Simulation summary

We ran r2SCAN on tetragonal strontium cobalt copper germanide (SrCoCuGe₂) (space group I4̄m2, tetragonal) and found that its fractional change in magnetic moment per fractional change in volume is 0.78 and its inverse volume compressibility is 76.5 GPa.
When orthorhombic barium lanthanum iron nitride (BaLa₂FeN₄) (space group Cmcm, orthorhombic) is calculated with r2SCAN, the fractional change in magnetic moment per fractional change in volume is 0.52 and the inverse volume compressibility is 98.3 GPa.